Computed values

Formula  Case  Functional  Remark  Thermochemical threshold energy at 0 K [eV]
electron-impact ion-pair formation from gas-phase SbOCl2 giving SbOCl⁺ and Cl⁻  -  ωB97M-V//ωB97X-D3(BJ)  not checked against measurements  8.12
the gas-phase ion-pair formation e⁻ + In(dmp) → In⁻ + dmp⁺ (rearranged) + e⁻  dmp: 3-dimethylaminopropyl  PBE0-D3(BJ)//ωB97X-D3(BJ)  not checked against measurements; an atom's spin-orbit lowering may be too small  7.04
gas-phase dissociative electron attachment e⁻ + Ru(allyl)Br(CO)2 → RuBr(CO)2 + allyl⁻  -  PBE0-D3(BJ)//ωB97X-D3(BJ)  not checked against measurements  1.83
dissociative (e,2e) reaction of gas-phase ScOBr leading to neutral ScBr and the O⁺ ion  -  PBE0-D3(BJ)//ωB97X-D3(BJ)  not checked against measurements; a ground state's spin is unsure  20.75
gas-phase dissociative electron attachment e⁻ + Ni(C2Me2)(CO)3 → Ni(CO)3⁻ + MeC≡CMe  C2Me2: 2-butyne  B2GP-PLYP-D3(BJ)//ωB97X-D3(BJ)  not checked against measurements; spin-contaminated  0.16
gas-phase dissociative electron attachment e⁻ + MeSO3H → CH2SO2OH⁻ + H  parent molecule: methanesulfonic acid  CCSD(T)//ωB97X-D3(BJ)  not checked against measurements  2.09
the gas-phase dissociative ionization e⁻ + MoCp(NH2) → MoCp⁺ + NH2 + 2 e⁻  -  ωB97M-V//ωB97X-D3(BJ)  not checked against measurements  9.99
the gas-phase ion-pair formation e⁻ + HfEt(NMe2) → HfEt⁺ (rearranged) + NMe2⁻ + e⁻  -  ωB97M-V//ωB97X-D3(BJ)  not checked against measurements; the spin-orbit correction may lower a closed shell slightly too much; spin-contaminated  9.73
gas-phase ion-pair process e⁻ + SiF(NH2) → SiF⁺ + NH2⁻ + e⁻  -  PBE0-D3(BJ)//ωB97X-D3(BJ)  not checked against measurements  11.49
dissociative electron ionisation of isolated VO(NH2)3 (products: VO(NH2)2, NH2⁺, 2 e⁻)  -  PBE0-D3(BJ)//ωB97X-D3(BJ)  not checked against measurements  14.07
gas-phase dissociative electron attachment e⁻ + WOCl4(NHMe2) → WCl4(NHMe2)⁻ + O  -  B2GP-PLYP-D3(BJ)//ωB97X-D3(BJ)  not checked against measurements  4.16
the gas-phase dissociative electron attachment e⁻ + Hf(NHMe)(OMe)3 → Hf(OMe)3 + NHMe⁻  -  PBE0-D3(BJ)//ωB97X-D3(BJ)  not checked against measurements  3.73
gas-phase dissociative ionization e⁻ + GaMe(NMe2) → Ga(NMe2)⁺ + CH3 + 2 e⁻  -  B2GP-PLYP-D3(BJ)//ωB97X-D3(BJ)  not checked against measurements  8.49
gas-phase ion-pair formation e⁻ + MoO2Cl(OtBu) → MoO2Cl⁻ + OtBu⁺ (rearranged) + e⁻  -  B2GP-PLYP-D3(BJ)//ωB97X-D3(BJ)  not checked against measurements; a ground state's spin is unsure  8.15
the gas-phase dissociative electron attachment e⁻ + SiF2ClI → SiF2Cl⁻ + I  -  r2SCAN-D4//ωB97X-D3(BJ)  not checked against measurements  0.80
gas-phase dissociative ionization e⁻ + RhMe → Rh + CH3⁺ + 2 e⁻  -  ωB97M-V//ωB97X-D3(BJ)  not checked against measurements; a ground state's spin is unsure; an atom's spin-orbit lowering may be too small  12.18
gas-phase dissociative ionization e⁻ + AlMe2(vinyl) → AlMe(vinyl) + CH3⁺ + 2 e⁻  -  CCSD(T)//ωB97X-D3(BJ)  not checked against measurements  13.37
MnO⁻ + F dissociation channel of electron attachment to an isolated MnOF molecule  -  B2GP-PLYP-D3(BJ)//ωB97X-D3(BJ)  not checked against measurements; spin-contaminated  3.51
the gas-phase dissociative electron attachment e⁻ + Mo(NtBu)(NMe2) → Mo(NtBu)⁻ + NMe2  -  r2SCAN-D4//ωB97X-D3(BJ)  not checked against measurements  2.79
gas-phase dissociative electron attachment e⁻ + As(OEt)2 → As(OEt)⁻ + OEt  -  CCSD(T)//ωB97X-D3(BJ)  not checked against measurements; a structure keeps a stray imaginary mode  2.19
the gas-phase dissociative ionization e⁻ + GaCl2(NH2) → GaCl(NH2)⁺ + Cl + 2 e⁻  -  B2GP-PLYP-D3(BJ)//ωB97X-D3(BJ)  not checked against measurements  11.74
gas-phase dissociative ionization e⁻ + Mo(NtBu)2F2 → Mo(NtBu)F2 + NtBu⁺ (rearranged) + 2 e⁻  -  r2SCAN-D4//ωB97X-D3(BJ)  not checked against measurements; the double hybrid and the other functionals disagree  10.52
the gas-phase dissociative electron attachment e⁻ + SiH2=NH → SiHNH⁻ + H  parent molecule: silanimine  r2SCAN-D4//ωB97X-D3(BJ)  not checked against measurements  1.73
gas-phase dissociative ionization e⁻ + AsH2(OMe) → AsH(OMe)⁺ + H + 2 e⁻  -  PBE0-D3(BJ)//ωB97X-D3(BJ)  not checked against measurements  10.88
NO2⁻ + Cl dissociation channel of electron attachment to an isolated ClNO2 molecule  -  B2GP-PLYP-D3(BJ)//ωB97X-D3(BJ)  not checked against measurements  -0.80
electron-impact ion-pair formation from gas-phase CF2I2 giving CFI2⁺ and F⁻  -  CCSD(T)//ωB97X-D3(BJ)  not checked against measurements  8.99
gas-phase dissociative electron attachment e⁻ + Rh(C5Me5)(cod) → Rh(C5Me5)⁻ + cod  cod: 1,5-cyclooctadiene  ωB97M-V//ωB97X-D3(BJ)  not checked against measurements  3.16
gas-phase dissociative electron attachment e⁻ + HNEt2 → NEt2 + H⁻  parent molecule: diethylamine  PBE0-D3(BJ)//ωB97X-D3(BJ)  not checked against measurements  3.20
AlFCl⁻ + Cl dissociation channel of electron attachment to an isolated AlFCl2 molecule  -  B2GP-PLYP-D3(BJ)//ωB97X-D3(BJ)  not checked against measurements  2.81
the gas-phase ion-pair formation e⁻ + TaF5(OMe2) → TaF5⁻ + Me2O⁺ + e⁻  -  PBE0-D3(BJ)//ωB97X-D3(BJ)  not checked against measurements  9.49
the gas-phase dissociative ionization e⁻ + IrCl4 → IrCl3⁺ + Cl + 2 e⁻  -  PBE0-D3(BJ)//ωB97X-D3(BJ)  not checked against measurements; a ground state's spin is unsure  11.73
electron-impact ion-pair formation from gas-phase IrI(CO)3 giving Ir(CO)3⁺ and I⁻  -  CCSD(T)//ωB97X-D3(BJ)  not checked against measurements  7.67